Calculated properties

According to BEEF-vdW on rescaled rev-vdW-DF2 geometries, interstitial H in the Pd(111) subsurface (the most weakly bound atom of an adsorbed layer of 10.1 H atoms/nm² (6 per cell), with the others left on the surface, most stable site up to 2.15 Å deep) (remark: the same calculation in rev-vdW-DF2 missed its lab check on pure metals) has a ΔE vs. H(ads) of 0.31 eV.
At the rev-vdW-DF2 level, H absorbed interstitially beneath the Si-terminated (10-11) surface of hexagonal MoSi2 (the most weakly bound atom of an adsorbed layer of 9.8 H atoms/nm² (7 per cell), with the others left on the surface, most stable site up to 2.15 Å deep) (remark: this method missed its lab check on pure metals) shows a ΔE vs. H(ads) of 1.14 eV.
At the rev-vdW-DF2 level, interstitial H in the Ru(10-11) subsurface (1.5 H atoms/nm², most stable site 2.15 to 4.3 Å deep) (remark: this method missed its lab check on pure metals) shows a ΔE vs. H(ads) of 0.96 eV.
At the rev-vdW-DF2 level, subsurface interstitial H under the ferromagnetic Co(0001) surface (the most weakly bound atom of an adsorbed layer of 10.5 H atoms/nm² (5 per cell), with the others left on the surface, most stable site 2.15 to 4.3 Å deep) (remark: this method missed its lab check on pure metals) shows a ΔE vs. H(ads) of 0.60 eV.
At the RPBE on rescaled rev-vdW-DF2 geometries level, H incorporated interstitially just under the mixed Al–Ru termination of RuAl(110) (the most weakly bound atom of an adsorbed layer of 10.5 H atoms/nm² (8 per cell), with the others left on the surface, most stable site up to 2.15 Å deep) (remark: the same calculation in rev-vdW-DF2 missed its lab check on pure metals) shows a ΔE vs. H(ads) of 0.95 eV.
At the r2SCAN+rVV10 on rescaled rev-vdW-DF2 geometries level, interstitial H in the Rh(100) subsurface (the most weakly bound atom of an adsorbed layer of 10.4 H atoms/nm² (6 per cell), with the others left on the surface, most stable site up to 2.15 Å deep) (remark: the same calculation in rev-vdW-DF2 missed its lab check on pure metals) shows a ΔE vs. H(ads) of 0.94 eV.